{"compound": "junction between ZnTe₀.₆₂₅Se₀.₃₇₅ and Zn₀.₂₅Cd₀.₇₅S₀.₈₇₅Te₀.₁₂₅, coherently strained to (110)-oriented InP", "method": "HSE06 + spin-orbit coupling", "electron barrier from the first layer into the second [eV]": -0.878, "hole barrier from the first layer into the second [eV]": 0.752, "calculated first layer's gap [eV]": 1.838, "calculated second layer's gap [eV]": 1.713}